Computed values

When the reaction Hf(OiPr)4 → C12H27HfO4* + H* (by C-H scission; Hf(OiPr)4 = tetraisopropoxohafnium) at a full inhibitor layer of butanethiol (bound by BuSH → C4H9S* + ½ H2; 5.7 per nm²), less one molecule per cell, on Ru(0001) (clean surface) (1.57 nm² cell) is calculated with optB88-vdW//r2SCAN+rVV10 (remark: not checked against measurements; an unconfirmed saddle), the energy of the transition state with respect to the separated reactants is 0.01 eV, the reaction barrier from the adsorbed state is 1.39 eV and the ΔE‡ shift of the TS level by the inhibitor (inhibited − uninhibited, best site on each) is 2.14 eV. We ran r2SCAN-D4//ωB97X-D3(BJ) on the product complex of the gas-phase silylation Rh(C2H4)2Cp + SiH4 → Rh(C2H4)2(SiH3) + CpH (singlet) (remark: not checked against measurements) and found that its enthalpy relative to the separated reactants at 298 K is -1.8 kJ/mol. When Ag3BO3 [R32] (r2SCAN structure) is calculated with HSE06 + Boltzmann transport with a constant mean free path (remark: not checked against measurements; its Fermi surface is small, so slight doping could change this greatly; the lattice has imaginary phonons at 295 K in one or more functionals), the orbital contribution to the transverse MR ratio (3-axis avg., B·λ = 100 T·nm) is 1.7 %, the orbital contribution to the transverse MR ratio (3-axis avg., B·λ = 1000 T·nm) is 100 %, the orbital Δρ/ρ (B ∥ I, three-axis average, Bℓ = 100 T nm) is 0.097 % and the orbital Δρ/ρ (B ∥ I, three-axis average, Bℓ = 1000 T nm) is 2.9 %. When the (111) surface of Rh2Si [Pnma] (outer planes as cut: Si/Si/Rh/Rh at depths of 0.0/0.2/0.8/1.0 Å, axes: 5.5 × 3.9 × 7.4 Å) is calculated with RPBE//rev-vdW-DF2 (remark: not checked against measurements), the surface energy σ (at mid-range chemical potentials) is 1.92 J m⁻². When In in place of one Cu atom 2.5 Å below the Cu(110) surface is calculated with RPBE on rescaled rev-vdW-DF2 geometries (remark: the same calculation in rev-vdW-DF2 missed its lab check on pure metals), the formation energy of substitutional In at the Cu site relative to InH3(g) − 3/2 H2(g) and Cu(s) is -1.31 eV and the impurity segregation energy, E(this site) − E(same site type 3.7 Å deep) is 0.02 eV. When the wet chemical oxidation of the Si-Si bond of SiH(SiH3)2-SiH3 (Si cluster model) with aqueous H2O2 (3 further explicit waters, etchant at 1 mol/L, multistep oxidation) is calculated with r2SCAN-D4/SMD//B3LYP-D4 (remark: this method missed its lab check; the change with temperature is unreliable), the log10 of the Eyring rate constant per bond (s⁻¹) at 80 °C and 1 M etchant is -1.5. We ran HISS on the Au interstitial (Au(i)) in α-Al2O3 (net spin 0 μB at charge +3 and 1 μB at charge +2, in a metastable form at charge +2) (remark: the same atoms are lower as another defect; one vibration describes it poorly; such values missed their lab check) and found that its Huang–Rhys factor in charge state +3, starting from the geometry of charge state +2 is 30, its ħω_eff, charge state q = +3, along the +3/+2 configuration coordinate is 36 meV, its Huang–Rhys factor in charge state +2, starting from the geometry of charge state +3 is 65, its ħω_eff, charge state q = +2, along the +3/+2 configuration coordinate is 39 meV, its spectral width of the emission at T = 0 K (e⁻ capture, initial q = +3) is 0.78 eV and its 0 K emission peak width (FWHM) for capture of a VBM hole by the +2 charge state is 0.54 eV. We ran optB86b-vdW on parallel-stacked 6-layer MoS2 with an AbA BcB AbA BcB AbA BcB sequence (sites lettered from the bottom, anions in capitals) (remark: not checked against measurements) and found that its E_VBM − E_vac (top side) is -5.513 eV and its conduction band edge with respect to the vacuum level above the slab is -4.556 eV. We ran r2SCAN+rVV10 with PBEsol's Born charges and ε∞ on perovskite-structured SrTiO3 ((110) film clamped to the lattice of SrRuO3, space group Cc, pseudocubic axes a ≤ b, single domain at 0 K and fixed strain) (remark: this method missed its lab check; functionals disagree on how polar it is; seems to include a switch that may be irreversible; the cell is polar, so this may be a frozen ferroelectric's response; its symmetry isn't settled; omits the quantum motion that keeps real SrTiO3 non-polar) and found that its through-thickness large-signal dielectric constant κ for a ±1 MV/cm field swing is 278, its field-induced polarization perpendicular to the film at 1 MV/cm, for the stiffer field polarity is 13.23 μC/cm2 and its energy-storage density W at 1 MV/cm normal to the film in the stiffer sense is 5.16 J/cm³. When the gas-phase protolysis Ni(CH2CHCH2)Cp + CH3OH → Ni(CH3O)Cp + CH3CHCH2 is calculated with ωB97X-D3(BJ), the ΔSr(T = 298 K, P = 1 bar) is 53.1 J/(mol K) and the zero-point energy correction to the reaction enthalpy is -4.1 kJ/mol. We ran HSE06 on r2SCAN geometries on a Zn atom (bonded to 4 O; 3.44 Å from the defect) at interstitial H (charge +1; as a hydroxyl; nearest metals Zn at 2.5 Å, Zn at 2.5 Å, Zn at 2.5 Å, Zn at 2.6 Å and Zn at 2.7 Å) in amorphous InZnO_x (In/Zn = 1/3) (remark: such values missed their lab check; a learned potential made the glass) and found that its ⁶⁷Zn quadrupole coupling C_Q (eQV_zz/h) is 24.7 MHz. We ran B3LYP-D4/C-PCM with no outer waters on aqueous [Bi(H2O)8]³⁺ (square antiprismatic, singlet) and found that its highest harmonic frequency is 3816 1/cm. When the reaction Si-H* + GeH4 → Si-GeH3* + H2 on H–Si(110) (every top-layer Si singly H-terminated) (1.25 nm² cell, gas at 10 Pa) is calculated with transition-state theory on HSE06-D3(BJ)//r2SCAN+rVV10 (remark: r2SCAN+rVV10 missed its lab check on sticking probabilities; an upper limit), the log₁₀ of the net reaction rate per surface site (s⁻¹) at 150 °C, side reactions ignored is -23.8, the log₁₀ of the net reaction rate per surface site (s⁻¹) at 250 °C, side reactions ignored is -18.8, the log₁₀ of the net reaction rate per surface site (s⁻¹) at 350 °C, side reactions ignored is -15.4 and the log₁₀ of the net reaction rate per surface site (s⁻¹) at 450 °C, side reactions ignored is -12.9. We ran r²SCAN on the hop of a host Al atom into an adjacent Al vacancy in Os2Al3 [I4/mmm] (2.68 Å jump with fractional vector -0.5, -0.5, 0.11, from the 4e Al site to an equivalent one) (remark: not checked against measurements) and found that its migration barrier is 0.99 eV. We ran HSE06 on r2SCAN geometries on an O atom (bonded to 2 In and 1 Ga; 3.82 Å from the defect) at interstitial H (charge -1; as a hydroxyl; nearest metals Ga at 2.3 Å, Ga at 2.8 Å, In at 2.9 Å, Zn at 2.9 Å and In at 3.3 Å) in amorphous In-Ga-Zn oxide (In:Ga:Zn = 2:2:1) (remark: such values missed their lab check; a learned potential made the glass; metals trap two of the electrons, and in HSE06 such forms are almost never as stable as charge +1; includes a lasting rearrangement of the glass) and found that its nuclear quadrupole coupling constant C_Q of ¹⁷O is 5.63 MHz. We ran PBE0-D3(BJ)//ωB97X-D3(BJ) on the dissociative attachment process e + SnI2 → I + SnI⁻ in the gas phase (remark: not checked against measurements) and found that its thermochemical threshold at 0 K is 1.16 eV. When a pair of neutral Ne and Ti atoms in vacuum (lowest electronic state found, relative to the separate atoms) is calculated with scalar-relativistic r2SCAN (remark: not checked against measurements), the V(r = 0.4 Å) is 984.3 eV, the V(r = 0.45 Å) is 713.7 eV, the V(r = 0.5 Å) is 515.8 eV and the V(r = 0.6 Å) is 281.3 eV. We ran PBEsol ΔSCF on r2SCAN+rVV10 geometries on a C atom (bonded to 3 H and C; C-C 1.52 Å) of intact adsorbed ZnEt2 on bare Mo(110) slab (coverage 0.89 per nm²) (remark: not checked against measurements; at best metastable, as a reacted form is lower) and found that its C 1s XPS chemical shift from C bound to 3 H and one C in gas-phase Zn(C2H5)2, with the work function of the surface before adsorption added is -1.20 eV. We ran DFT-LDA on wurtzite ZnO:In with 4.17% cation-site substitution and 2.08% of cation sites vacant for charge compensation (stress-free, one quasi-random Zn45In2O48 cell, uniform polarization reversal through the layered hexagonal structure) (remark: not checked against measurements) and found that its polarization reversal barrier is 100.0 meV per formula unit, its energy of the switched state relative to the initial state, with the dopant sites unchanged is -0.6 meV per formula unit and its half of the polarisation reversal 2P_s along the c-axis is 85.0 μC/cm2. When AlMe2Cl adsorbed on bare Ti(0001) (coverage 0.84 per nm², reacted: split into AlCH3 (on Ti), CH3 (on Ti) and Cl (on Ti), 1 Al-C and 1 Al-Cl bonds opened) is calculated with r2SCAN+rVV10 (remark: this method missed its lab check; the slab's magnetism is unchecked; the slab's magnetism is probably much exaggerated; counts from the monomer, though the vapour can be largely dimers; other products may be lower), the energy change on reactive adsorption of the gas-phase molecule (negative if exothermic) is -4.25 eV. We ran HSE on N on O's site next to a vacancy of O in wurtzite ZnO [P63mc] (charge 0, spin 1/2, about Cs symmetry, nucleus: N with 4 Zn at 1.87 to 1.96 Å, part of the defect, 4.55 Å from the atom with the most spin) (remark: this charge is never the stable one) and found that its l = 1 component of the spin population in the atom's PAW sphere is 0.051 electrons. When the etch reaction SnF4(s) + 2 HCl(g) → SnF2Cl2(g) + 2 HF(g) of bulk crystalline SnF4 [I4/mmm] is calculated with r2SCAN+rVV10, the ΔE_rxn per atom removed (overall reaction) is 1.34 eV. We ran DD-PBE0 on N_O in amorphous In-Ga oxide (In:Ga = 3:1) (at an O site originally bonded to Ga at 1.93 Å, In at 2.14 Å, In at 2.16 Å, In at 2.27 Å) (remark: a learned potential made the glass; not checked against measurements, and a related check on crystals missed; one site in one model) and found that its (+/-) thermodynamic transition level below the conduction band edge is 0.92 eV and its (+/-) thermodynamic transition level above the valence band edge is 2.10 eV. We ran DD-PBE0 on N on O's site in amorphous Ga-Zn oxide (Ga:Zn = 1:2) (at an O site originally bonded to Ga at 1.83 Å, Ga at 1.85 Å, Zn at 1.99 Å) (remark: a learned potential made the glass; not checked against measurements, and a related check on crystals missed; a single hole may be bound too weakly; one site in one model) and found that its U_eff is 0.06 eV.